Within rev-vdW-DF2, ZrGa2-type Al2Ti is found to have an average DOS within approximately ±0.2 eV of the Fermi level of 0.445 states/eV per atom. ScHf3Ta2 (P-62m) was studied in HSE06, where its average DOS within approximately ±0.2 eV of the Fermi level equals 0.833 states/eV per atom. the Sr-Ir-Cu-Zn compound SrIrCuZn (R3m) was studied in HSE06, where its average DOS within approximately ±0.2 eV of the Fermi level equals 0.347 states/eV per atom, its ⟨vF⟩ equals 6.097 10⁵ m/s, its G_VRH equals 28.22 GPa, its aggregate Young's modulus Y (VRH) equals 74.18 GPa, its c11 equals 154.3 GPa and its c12 equals 71.95 GPa. Sn4O5 (I4/m) was studied in GGA-PBEsol, where its average DOS within approximately ±0.2 eV of the Fermi level equals 0.379 states/eV per atom. Within r²SCAN, L12 NbZn3 is found to have an average DOS within approximately ±0.2 eV of the Fermi level of 0.330 states/eV per atom and a ⟨vF⟩ of 5.687 10⁵ m/s. Within LDA, the Au-Ag-Ni-In compound Au2AgNiIn2 (C2) (+1% biaxial strain in the (010) plane) is found to have an average DOS within approximately ±0.2 eV of the Fermi level of 0.439 states/eV per atom. C2GeMo4Sb (P-6m2) (on the lattice of Nb4GeC2Sb) was studied in optB88-vdW, where its average DOS within approximately ±0.2 eV of the Fermi level equals 0.694 states/eV per atom. Within r²SCAN, the Ti-Zn-Sn compound Ti2ZnSn (P4/mmm) is found to have an average DOS within approximately ±0.2 eV of the Fermi level of 0.906 states/eV per atom, a ⟨vF⟩ of 2.852 10⁵ m/s, an intraband plasma frequency ωp (isotropic average) of 3.920 eV, an ωp (basal plane) of 4.197 eV, a Drude plasma frequency for light polarized along c of 3.296 eV and a (ρλ)_avg over directions of 11.86 10⁻¹⁶ Ω m². Within LDA, NbNiSn (P63/mmc) is found to have an average DOS within approximately ±0.2 eV of the Fermi level of 0.856 states/eV per atom. Within LDA, the nickel cobalt silicide NiCo2Si3 (P4/mmm) is found to have an average DOS within approximately ±0.2 eV of the Fermi level of 0.652 states/eV per atom. Hf2Zr2CN3 (P4mm) was studied in vdW-DF3-opt2, where its average DOS within approximately ±0.2 eV of the Fermi level equals 0.297 states/eV per atom. C3GeMo3Sn (Amm2) was studied in GGA-PBEsol, where its average DOS within approximately ±0.2 eV of the Fermi level equals 0.387 states/eV per atom. In3AlNSb3 (Cm) was studied in r²SCAN, where its average DOS within approximately ±0.2 eV of the Fermi level equals 0.298 states/eV per atom. Within LDA+SOC, BaSrAg2Ga2 (P-3m1) is found to have an average DOS within approximately ±0.2 eV of the Fermi level of 0.880 states/eV per atom. Within GGA-PBEsol, the Ir-Ru compound Ir5Ru3 (P4/mmm) (remark: doubtful) is found to have an average DOS within approximately ±0.2 eV of the Fermi level of 0.883 states/eV per atom. CGe2Si2Zr (Imm2) (-3% biaxial strain in the (100) plane) was studied in v2-sregTM, where its average DOS within approximately ±0.2 eV of the Fermi level equals 0.331 states/eV per atom. Within HSE06, the Au-Ni compound AuNi (Pm-3m) is found to have an average DOS within approximately ±0.2 eV of the Fermi level of 0.691 states/eV per atom and a ⟨vF⟩ of 4.247 10⁵ m/s. Within HSE06, the Ti-Co-Ir compound Ti3Co2Ir3 (P-62m) is found to have an average DOS within approximately ±0.2 eV of the Fermi level of 0.548 states/eV per atom. ZrHfNbN3 (P3m1) (-0.75% biaxial strain in the (0001) plane) was studied in GGA-PBEsol, where its average DOS within approximately ±0.2 eV of the Fermi level equals 0.342 states/eV per atom, its strain energy equals 1.910 meV per atom and its avg. in-plane stress (+ = tension) equals -3.602 GPa. LaCoCd5 (P4/mmm) was studied in GGA-PBEsol, where its average DOS within approximately ±0.2 eV of the Fermi level equals 1.011 states/eV per atom, its electron spin polarization in an energy window around EF equals -19.62 %, its G_VRH equals 17.62 GPa, its aggregate Young's modulus Y (VRH) equals 48.35 GPa, its c11 equals 81.28 GPa and its c12 equals 48.15 GPa. B11 AgTi (+1.2% shear strain between [100] and [001]) was studied in LDA, where its average DOS within approximately ±0.2 eV of the Fermi level equals 0.515 states/eV per atom and its ⟨vF⟩ equals 3.641 10⁵ m/s. the tantalum gallium silicide Ta2GaSi (R3m) was studied in HSE06, where its average DOS within approximately ±0.2 eV of the Fermi level equals 0.465 states/eV per atom and its ⟨vF⟩ equals 4.935 10⁵ m/s. the Ni-Au-In compound NiAuIn4 (P4/mmm) was studied in OFR2, where its average DOS within approximately ±0.2 eV of the Fermi level equals 0.363 states/eV per atom. Within r²SCAN, the V-In compound V3In (Pm-3n) is found to have an average DOS within approximately ±0.2 eV of the Fermi level of 1.213 states/eV per atom, an electron spin polarization in an energy window around EF of -59.55 % and a largest on-site spin moment of 0.533 Bohr magnetons. the Co-Pt-Ni compound CoPtNi2 (P4/mmm) was studied in SCAN, where its average DOS within approximately ±0.2 eV of the Fermi level equals 0.778 states/eV per atom, its ⟨vF⟩ equals 3.613 10⁵ m/s, its electron spin polarization in an energy window around EF equals -63.60 % and its largest on-site spin moment equals 2.103 Bohr magnetons. Within HSE06, the Sc-Co-Ga compound Sc2Co3Ga (R-3m) (at 10 GPa) is found to have an average DOS within approximately ±0.2 eV of the Fermi level of 0.439 states/eV per atom. Within rSCAN, the zinc aluminum boride ZnAl2B6 (P6/mmm) is found to have an average DOS within approximately ±0.2 eV of the Fermi level of 0.090 states/eV per atom. the Ti-Ir-Co-In compound TiIrCoIn (F-43m) (on the lattice of ScIrCoIn) was studied in r²SCAN, where its average DOS within approximately ±0.2 eV of the Fermi level equals 0.375 states/eV per atom, its ⟨vF⟩ equals 4.135 10⁵ m/s, its electron spin polarization in an energy window around EF equals 73.54 % and its largest on-site spin moment equals 1.498 Bohr magnetons. the tungsten indium silicide W2InSi3 (P4mm) was studied in LDA, where its average DOS within approximately ±0.2 eV of the Fermi level equals 0.382 states/eV per atom. the Rh-Zn compound Rh3Zn (P6_3/mmc) (on the lattice of Cu3Zn) was studied in GGA-PBEsol, where its average DOS within approximately ±0.2 eV of the Fermi level equals 1.086 states/eV per atom. the Mn-Fe-Ga compound MnFe2Ga (Fm-3m) was studied in WC (remark: not the ground state), where its average DOS within approximately ±0.2 eV of the Fermi level equals 0.406 states/eV per atom, its ⟨vF⟩ equals 1.678 10⁵ m/s, its electron spin polarization in an energy window around EF equals 73.90 % and its largest on-site spin moment equals 2.238 Bohr magnetons. Within LDA, the Rh-Ir compound RhIr3 (Cmmm) is found to have an average DOS within approximately ±0.2 eV of the Fermi level of 1.006 states/eV per atom and a ⟨vF⟩ of 6.212 10⁵ m/s.